ωB97X-D3(BJ) gives the gas-phase conversion of SnH<sub>2</sub>Cl<sub>2</sub> to SnH<sub>3</sub>Cl via protonolysis by H<sub>2</sub> with release of HCl a length of the first reactant's tin–chlorine bond undergoing reaction of 2.31 Å, a Mayer bond order of the first reactant's reacting tin–chlorine bond of 0.98, a Hirshfeld stockholder charge of the first reactant's tin atom of 0.52 e, an interatomic distance of the second reactant's H–H bond involved in the reaction of 0.76 Å and a bond order (Mayer) of the second reactant's H-H bond involved in the reaction of 1.00. r2SCAN-D4//ωB97X-D3(BJ) gives the gas-phase oxidative addition of H<sub>2</sub> to Mo(CH<sub>2</sub>CHCHCH<sub>2</sub>)<sub>2</sub> to form MoH<sub>2</sub>(CH<sub>2</sub>CHCHCH<sub>2</sub>)<sub>2</sub> (remark: the same calculation in ωB97M-V missed its lab check on transition metals' reaction enthalpies) a ΔH<sub>r</sub>(T = 298 K) of -110.1 kJ/mol. PBEsol on r2SCAN+rVV10 geometries gives a free-standing (011) film of 8 cation layers cut from polar orthorhombic (Pca21) Hf0.5Zr0.5O2 (polar axis c, Hf and Zr in alternate planes, at -1.5% biaxial strain, bare) (remark: not checked against measurements; includes the effect of the field from its faces' net charge; it may have no barrier to the lower form; only metastable) a (E<sub>slab</sub> − N·E<sub>bulk</sub>)/(2A), with E<sub>bulk</sub> at the same strain as the slab of 1.707 J m-2 and an energy above the unstrained bulk P21/c phase of 554.1 meV per cation. HSE06 on r2SCAN+rVV10 geometries gives cubic rocksalt (B1) AlN with strontium and silicon substituting 4.17% and 4.17% of the cations, respectively (zero pressure, one Al<sub>44</sub>Sr<sub>2</sub>Si<sub>2</sub>N<sub>48</sub> SQS) (remark: this method missed its lab check) a calculated bandgap energy (counting any defect levels) of 4.9 eV. r2SCAN on r2SCAN+rVV10 geometries gives an N atom (bonded to 2 C and Hf, and to Cu of the surface; one of 2 alike) of intact adsorbed Hf(NEtMe)4 on bare Cu(111) slab (θ = 0.67 nm⁻²) a Bader charge on N in the ground state of -1.25 e, a Bader charge of N with the core hole (hole charge included) of -1.20 e and an extra electrons in the adsorbate's Bader volumes with the core hole relative to the ground state (overestimate of charge transfer) of 0.50. HSE06 ΔSCF on r2SCAN geometries gives a Zn atom (neighbours O at 1.93, 1.97, 2.06 and 2.09 Å; nearest metal Zn at 3.01 Å; 2.94 Å from the defect) at an O vacancy (charge +2; the missing O was bonded to 4 Zn; nearest metals Zn at 1.5 Å, Zn at 1.9 Å, Zn at 2.8 Å, Zn at 2.9 Å and Zn at 3.0 Å) in non-crystalline In-Zn oxide of metal composition In:Zn = 1:3 (remark: not checked against measurements; a learned potential made the glass; includes a lasting rearrangement of the glass; without the cell's charged background, about 0.2 eV higher per unit of positive charge) a Zn 2p BE shift vs. mean Zn BE of the defect-free film of 0.18 eV. HSE06-D3(BJ)//r2SCAN+rVV10 with a ωB97M-V cluster correction predicts that the reaction Si-H* + Si2Cl6 → Si-Si(SiCl3)Cl2* + HCl (ligand exchange on a hydrogen-ended surface; SiCl3 = trichlorosilyl) on Si(110), with one H on each top Si atom (1.25 nm² cell) (remark: not checked against measurements) has a transition-state energy above the adsorbed reactants of 2.83 eV, a TS energy relative to isolated reactants of 2.31 eV, a reverse barrier from the adsorbed products of 1.89 eV and an overall kinetic barrier (largest E<sub>later</sub> − E<sub>earlier</sub> over all pairs of states, counting desorption) of 2.83 eV. r2SCAN+rVV10 predicts that zinc blende AlN with Li on 8.33% of the cation sites and V on 8.33% of the cation sites (stress-free, one quasi-random Al40Li4V4N48 cell) (remark: not checked against measurements; a structure has almost no gap, so the k-mesh may be too coarse; an electronic state is unsure) has an energy difference from the wurtzite phase, E − E<sub>wurtzite</sub> of -7.6 meV per formula unit. r2SCAN ΔSCF predicts that an O atom (bonded to 1 B at 1.37 Å and 1 Al at 1.77 Å with an angle of 119°; bonded to the added B; 2.5 Å into the amorphous Al2O3 from the electrode's outer plane) at interstitial B (1.2 Å outside the electrode's outer plane) in a stack of Mo(110)–amorphous Al<sub>2</sub>O<sub>3</sub>–Mo(110) junction with O added at an areal density of 6.2 nm⁻² (remark: atoms' shifts narrowly missed their lab check; one small model of the interface; the stack has a lower, rebuilt form; includes a wider rearrangement of the stack; atoms move off their sites; the shift's zero is unsure by a few tenths of an eV) has an O 1s core-level shift relative to the mean binding energy 3 to 5.5 Å from the metal in defect-free amorphous Al<sub>2</sub>O<sub>3</sub> of -0.63 eV. r2SCAN+rVV10 gives the reaction H(g) → H(surface) on NbN(100) surface carrying 5.2 adsorbed hydrogen atoms per nm², with no adsorbates beforehand (surface area of 0.78 nm² per cell) (remark: not checked against measurements; a rebuilt layer, which a real surface needn't reach) a mean differential reaction energy over the range from zero to this coverage of -2.40 eV. r2SCAN+rVV10 predicts that the reaction O-Ti(OiPr)3* + H2O → O-Ti(OH)(OiPr)2* + iPrOH (co-reactant's ligand exchange; following O-H* + Ti(OiPr)4 → O-Ti(OiPr)3* + iPrOH; the grafted Ti is bonded to one O and two OH of the surface) on hydroxylated α-Al2O3(0001), with 15.3 bridging OH per nm² (1.37 nm² cell) has a vacuum-referenced highest occupied level of the reacted slab once any volatile product has desorbed of -5.67 eV, a lowest unoccupied eigenvalue of the final-state slab (E<sub>vac</sub> = 0, any gas-phase product removed) of -1.67 eV and an outward dipole of the supercell after the reaction and removal of any gaseous by-product, minus that of the pre-reaction surface of 0.09 e Å. r2SCAN-D4/SMD//B3LYP-D4 predicts that NH<sub>2</sub>O⁻-induced Si–Si cleavage of SiHF<sub>2</sub>-SiH<sub>3</sub> in water (cluster model for Si) (with 3 extra explicit water molecules and 1 M etchant, via an associative route) (remark: this method missed its lab check) has a Gibbs free energy of activation ΔG‡ at 25 °C for the greatest climb from the reactants or any previously reached minimum of 47.4 kJ/mol and a base-10 logarithm of the per-bond Eyring rate in s⁻¹ at 25 °C and an etchant concentration of 1 mol L⁻¹ of 4.5. DFT (PBEsol) gives layered hexagonal Al<sub>0.75</sub>Sc<sub>0.25</sub>N, held flat, with Si substituted on 6.25% of cation sites and 2.08% of cation sites left vacant for charge compensation (lattice-matched in plane to wurtzite (0001), biaxially strained by -2%, one SQS supercell (Al<sub>32</sub>Sc<sub>12</sub>Si<sub>3</sub>N<sub>48</sub>)) (remark: not checked against measurements) an energy relative to the wurtzite film of 376.5 meV per formula unit. G0W0@ωB97X-D3(BJ)//ωB97X-D3(BJ) gives gaseous InMe(NHtBu) (name: (tert-butylamido)(methyl)indium) (remark: not checked against measurements) an electron binding energy of occupied level 7, numbered downward from the highest with degenerate levels taken together of 12.4 eV, an electron binding energy of occupied level 8, numbered downward from the highest with degenerate levels taken together of 12.8 eV, an electron binding energy of occupied level 9, numbered downward from the highest with degenerate levels taken together of 13.0 eV, an electron binding energy of occupied level 10, numbered downward from the highest with degenerate levels taken together of 13.8 eV, an electron binding energy of occupied level 11, numbered downward from the highest with degenerate levels taken together of 14.2 eV and an electron binding energy of occupied level 12, numbered downward from the highest with degenerate levels taken together of 15.1 eV. r2SCAN ΔSCF predicts that an O atom (neighbours In at 2.05 Å (which has 5 O), In at 2.09 Å (6 O), In at 2.19 Å (6 O); 2.94 Å from the defect) at an O vacancy (charge 0; the missing O was bonded to 1 In, 2 Ga and 1 Zn; nearest metals Ga at 1.6 Å, Ga at 1.6 Å, In at 2.2 Å, Zn at 2.4 Å and In at 3.7 Å) in amorphous InGaZnO_x (In/Ga/Zn molar ratio 2/1/1) (remark: not checked against measurements; a learned potential made the glass) has an O 1s BE shift vs. mean O BE of the defect-free film of -0.11 eV. PBEsol ΔSCF on r2SCAN+rVV10 geometries gives a Ta atom (bonded to 4 N) of intact adsorbed Ta(NtBu)(NEt2)3 on bare NiSi(010), in the setting Pnma, whose b is the shortest axis (coverage 0.44 per nm²) (remark: its lab check passed, but had no case like this; the thin slab distorts; the surface is metastable, as it has a lower form; its calibration, in a metal, may not carry over; less sure for a transition metal in a compound) a Ta 4f7/2 core-level binding energy relative to E<sub>F</sub> (calibrated against one experimental peak) of 24.04 eV. HSE06 on r2SCAN geometries predicts that an extra Co atom in H-free amorphous silicon oxycarbide with 9% C (q = +1, E<sub>F</sub> = E<sub>g</sub>/2 above the VBM, average of the lowest-energy sites of all cells) (remark: not checked against measurements; the glass is a bond-switching model) has an incorporation energy relative to an isolated Co atom of -1.65 eV. r2SCAN+rVV10 predicts that the band of the O-H stretch of weakly hydrogen-bonded OH bonded to Si (the higher in wavenumber of 2 such; 2 modes per cell) at the reacting site after the step O-Ru(C5H5)* + HCOOH → O-Ru(O2CH)* + CpH (earlier: RuCp2 binds at O-H and loses Cp as CpH) on alpha-cristobalite SiO<sub>2</sub> (101) surface carrying 4.9 × 10¹⁴ single silanols/cm² (in-plane cell area of 1.6 nm²) (remark: not checked against measurements; the product may have lower forms) has an IR intensity per cell with the field normal to the surface of 23 km/mol. HSE06 hybrid DFT predicts that a nitrogen vacancy adjacent to calcium incorporated on the aluminum sublattice in aluminum nitride (AlN) (charge -1, spin 1/2, about C1 symmetry, nucleus: N with 4 Al at 1.91 to 1.92 Å and 1 Ca at 2.95 Å, 1.92 Å from the atom with the most spin) has a nitrogen-14 hyperfine interaction tensor eigenvalue closest to zero of 22.2 MHz, a ¹⁴N principal hyperfine coupling constant (middle by magnitude) of 22.6 MHz, a largest-magnitude principal component of the nitrogen-14 hyperfine interaction of 28.6 MHz and a core polarisation term of the ¹⁴N isotropic HFCC of -1.51 MHz. RPBE ΔSCF on r2SCAN+rVV10 geometries gives a C atom (in C4H13N2Si; bonded to 3 H and N; one of 4 alike) of the adsorbed product of the step N-H* + SiH(NMe2)3 → N-SiH(NMe2)2* + HNMe2 on TiN(111) with a full NH adlayer extending the nitrogen sublattice (θ = 1.08 nm⁻²) (remark: not checked against measurements; an idealized termination; the product may have lower forms; the hole is probably overscreened in this small cell) a ΔBE(C 1s) vs. C bonded to 3 H and N in SiH(NMe2)3(g) (adsorbate-free surface work function added) of -1.85 eV. HSE06 hybrid DFT predicts that vanadium incorporated on the silicon sublattice in 3C-SiC in F-43m (most stable configuration of each charge state) (remark: not checked against measurements) has a ΔE^f (q = 0, hydrostatic, ΔV/V<sub>0</sub> = -1.5%) of 82 meV, a ΔE^f (q = 0, hydrostatic, ΔV/V<sub>0</sub> = +1.5%) of -80 meV, a ΔE<sub>f</sub> at -2% biaxial strain in the (001) plane, lowest-energy defect orientation, q = 0 of 68 meV, a ΔE<sub>f</sub> at +2% biaxial strain in the (001) plane, lowest-energy defect orientation, q = 0 of -198 meV, an E<sub>form</sub>(ε = -1%) − E<sub>form</sub>(ε = 0), uniaxial σ ∥ [110], q = 0, lowest-energy orientation of 19 meV and an E<sub>form</sub>(ε = +1%) − E<sub>form</sub>(ε = 0), uniaxial σ ∥ [110], q = 0, lowest-energy orientation of -49 meV. HSE06 hybrid DFT predicts that a native oxygen interstitial adjacent to germanium incorporated on the lanthanum sublattice in hexagonal La<sub>2</sub>O<sub>3</sub> (charge +2, spin 1/2, about C1 symmetry, nucleus: La with 8 O at 2.31 to 3.20 Å, 2.58 Å from the atom with the most spin) has an atomic spin population (Voronoi partitioning) of -0.002 electrons and a d-projected spin magnetization within the atom's PAW sphere of -0.002 electrons. r2SCAN+rVV10 gives the ligand transfer Cl* + CF3COOH → CF3COO* + HCl, which hands CF3COO to a top Mg atom (originally bonded to 5 Cl) on MgCl<sub>2</sub>(10-14) facet (surface area of 1.56 nm² per cell) a length of the newly formed O-Mg bond in the product of 1.95 Å. ωB97M-V/SMD//B3LYP-D4 gives H<sub>3</sub>O⁺-assisted cleavage of the Sc–O bond by HF in water for the ScCl<sub>2</sub>(H<sub>2</sub>O)-OSc(OH)<sub>2</sub>(H<sub>2</sub>O) cluster model of Sc<sub>2</sub>O<sub>3</sub> (3 extra explicit H2O, [preassociated etchant] = 1 M, via initial coordination of the entering group to the metal) (remark: this method missed its lab check; includes the metal's uptake of water; the metal may hold too few waters; forms with a further bridge, which can be much lower, were left out) a reactant-complex free energy at 25 °C, referenced to the free reactants of -181.4 kJ/mol, a relative Gibbs energy of TS1 (Sc-F formation, 25 °C, separated reactants taken as zero) of -155.3 kJ/mol, a free energy at 25 °C of the intermediate with the bond unbroken and a new non-aqua ligand on the metal centre, relative to the isolated reactants of -207.5 kJ/mol, a G(TS2) − G(separated reactants) for the Sc–O bond-breaking step at 25 °C of -163.1 kJ/mol and a ΔG(separated reactants → product complex) at 25 °C of -198.0 kJ/mol.